HSE06 hybrid DFT run on HfO₂ in No. 29, oxygen interstitial next to an oxygen interstitial (remark: O_i–O_i(-4) may not be converged) finished: association energy (Oᵢ²⁻ + Oᵢ²⁻ ⇌ (Oᵢ-Oᵢ)⁴⁻, energy released on pairing) = 0.47 eV